We ran r2SCAN on an O atom (bonded to 2 In, 1 Ga and 1 Zn at 1.86 to 2.23 Å) in amorphous In-Ga-Zn oxide (In:Ga:Zn = 1:1:2) (defect-free, quenched sample 5) (remark: such values missed their lab check; a learned potential made the glass; the sign means little, as η is near 1) and found that its oxygen-17 quadrupolar coupling C_Q is 2.61 MHz and its asymmetry parameter of the nuclear quadrupole interaction is 0.98. We ran LDA on Si-doped t-HfO2 (P42/nmc, 6.25% Si on cation sites) (in-plane cell vectors of the polar phase's (001) plane scaled by 0% biaxial strain, own orientation of lowest energy, one special quasi-random Hf30Si2O64 cell) (remark: not checked against measurements; the tetragonal cell is distorted, and is tetragonal only on average) and found that its calculated Eg (counting any defect levels) is 4.5 eV. We ran HSE06 on an O atom (bonded to 2 Si at 1.61 to 1.64 Å with an angle of 137°; 2.6 Å from the defect's centre; 5.4 Å into the amorphous SiO2 from the interface) at an O vacancy (charge 0; 4.7 Å into the amorphous SiO2 from the interface) in a stack of Si(110) with an overlayer of SiO2 (remark: one small model of the interface) and found that its IAO partial charge on O in the ground state is -0.92 e. When the reaction O-H* + MoOCl4 → O-MoCl4(OH)* on non-crystalline Ta2O5 with 4.7 surface OH groups per square nanometer (1.27 nm² supercell) is calculated with r2SCAN+rVV10 (remark: one patch of a glass that a learned potential made; the slab has a lower form), the Bader charge of the reacting H atom at the transition state is 0.64 e and the Bader charge of the reacting Mo atom at the transition state is 2.56 e. We ran r2SCAN on the Mo_Cu-N_i pair in Cu (No. 225) (supercell of 108 sites, pair distance 4.10 Å, 1 shared host neighbour, N with 6 neighbouring Cu) and found that its change in relaxation volume upon pair formation is 0.0 Å³, its largest shift in position of any host atom is 0.17 Å, its partial charge on molybdenum from Bader analysis is 0.55 e, its shortest Mo-Cu interatomic distance is 2.53 Å, its off-center displacement of Mo is 0.05 Å and its partial charge on nitrogen from Bader analysis is -1.21 e. We ran r2SCAN on an O atom (bonded to 3 Ga; 3.02 Å from the defect) at an O vacancy (charge 0; the missing O was bonded to 1 Ga and 2 Zn; nearest metals Ga at 1.5 Å, Zn at 1.7 Å, Zn at 1.9 Å, Ga at 2.7 Å and Ga at 2.7 Å) in amorphous InGaZnO4 (cooled at 270 K/ps) (remark: such values missed their lab check; a learned potential made the glass; includes a lasting rearrangement of the glass) and found that its oxygen-17 quadrupolar coupling C_Q is -3.57 MHz and its asymmetry parameter of the nuclear quadrupole interaction is 0.75. We ran transition-state theory on optB88-vdW//r2SCAN+rVV10 (no better than guessing on published processes) on the initial uptake of bis(cyclopentadienyl)ruthenium after the inhibitor ethanol (100 Pa; a full layer wherever it stays) on TiN(100) (bare) vs. a-Si3N4 (NH2: 4.3 nm⁻², NH: 4.3 nm⁻²) (precursor partial pressure 10 Pa) (remark: r2SCAN+rVV10 missed its lab check on sticking probabilities; first steps on ideal surfaces, not a film's selectivity; one patch of a glass that a learned potential made; the slab has a lower form; this approach missed its lab check on selectivity; uptake on Si3N4 is rough; uptake on TiN(100) may be too low) and found that its orders of magnitude in uptake-rate ratio, TiN(100) over Si3N4, at 150 °C is -14.4, its orders of magnitude in uptake-rate ratio, TiN(100) over Si3N4, at 250 °C is -11.5 and its orders of magnitude in uptake-rate ratio, TiN(100) over Si3N4, at 350 °C is -9.5. When an O atom (bonded to 3 In; 3.05 Å from the defect) at interstitial H (charge -1; as H on metal; nearest metals In at 1.9 Å, In at 2.0 Å, In at 2.7 Å, Zn at 2.9 Å and In at 3.2 Å) in amorphous mixed oxide of indium, gallium and zinc in the atomic proportions 3:1:1 is calculated with HSE06 on r2SCAN geometries (remark: such values missed their lab check; a learned potential made the glass; usually not the lowest form at this charge; includes a lasting rearrangement of the glass), the oxygen-17 quadrupolar coupling C_Q is 5.79 MHz. When C incorporated on the B sublattice (C(B)) in c-BN (neutral charge state, 1 unpaired electron, defect concentration 1 × 10²⁰ cm⁻³) is calculated with r2SCAN + T-matrix and Boltzmann transport (remark: this method missed its lab check; leaves out scattering by the defect's spin or reorientation), the κph at 300 K for a 20 nm phonon-boundary scattering length is 60.9 W/m-K, the κph at 300 K for a 100 nm phonon-boundary scattering length is 168 W/m-K and the κph at 300 K for a 1000 nm phonon-boundary scattering length is 364 W/m-K. When monoclinic ZrO2, space group P21/c, with Y on 12.5% and Mo on 6.25% of cation sites (cell and ions relaxed to zero stress, single Zr26Y4Mo2O64 SQS cell) is calculated with LDA (remark: not checked against measurements), the shortest cell edge in the pseudocubic setting is 5.105 Å, the intermediate-length cell edge in the pseudocubic setting is 5.201 Å and the longest pseudocubic lattice constant is 5.236 Å. When neodymium-doped HfO2 in the polar Pca2_1 phase, Nd on 6.25% of cation sites with compensating V_O on 1.56% of O sites (cell and ions relaxed to zero stress, single Hf30Nd2O63 SQS cell) is calculated with r2SCAN+rVV10 (remark: not checked against measurements), the mean electronic dielectric constant is 4.70. We ran transition-state theory on optB88-vdW//r2SCAN+rVV10 on the reaction RuCp2 → C10H9Ru* + H* (by C-H scission; RuCp2 = bis(cyclopentadienyl)ruthenium) on amorphous WO3 with 4.1 × 10¹⁴ OH/cm² (model of W native oxide) (in-plane cell area 1.46 nm², pressure of the gas 10 Pa) (remark: r2SCAN+rVV10 missed its lab check on sticking probabilities; one patch of a glass that a learned potential made; the product can fall back, so it assumes a further step that takes 1 s; with estimated vibrations) and found that its log10 of the net rate per site in s⁻¹ at 150 °C, ignoring competing reactions is -14.6, its log10 of the net rate per site in s⁻¹ at 250 °C, ignoring competing reactions is -14.2, its log10 of the net rate per site in s⁻¹ at 350 °C, ignoring competing reactions is -14.0 and its log10 of the net rate per site in s⁻¹ at 450 °C, ignoring competing reactions is -13.8. When a short-circuited RuO2(100)/AlN(0001)/RuO2(100) capacitor with a wurtzite film and O-terminated electrodes (tFE = 8 cation layers, rutile RuO2 strained to the FE lattice, monodomain) is calculated with RPBE on r2SCAN+rVV10 geometries (remark: not checked against measurements; an electrode reconstructed; an interface reacted), the out-of-plane electric field in the film (negative when opposite to the polarization) is -7.9 MV/cm. When polar orthorhombic Hf0.75Zr0.25O2 (space group Pca2₁) (stress-free, single Hf24Zr8O64 special quasirandom structure, collective polarization reversal through the Pbcm intermediate with oxygen crossing the cation planes) is calculated with r2SCAN (remark: not checked against measurements), the ΔEsw (switching barrier) is 171.6 meV per formula unit and the spontaneous polarisation along c, taken as half the switched charge is 68.9 μC/cm². We ran LDA + Kubo-Greenwood on PBEsol geometries on randomly located nitrogen interstitial defects (N_i) in MoSi2 (molybdenum silicide) (No. 139) (12.2 defects per 100 lattice sites, static lattice, directionally averaged) (remark: not checked against measurements; the true value may be far higher, owing to localization; the host has few or slow carriers, so it may be off severalfold; not fully relaxed) and found that its residual resistivity ρ0 is 635 micro-ohm cm and its residual electrical resistivity normalized by defect concentration is 52 μΩ cm per % of sites. When the gas-phase oxidative addition RhCl(CO) + HCl → RhHCl2(CO) is calculated with ωB97X-D3(BJ), the Δ‡S at 298 K and 1 bar (triplet path, vs. separated reactants) is -108.2 J/(mol K) and the change in zero-point energy on going from the free reactants to the triplet transition state is -1.5 kJ mol⁻¹.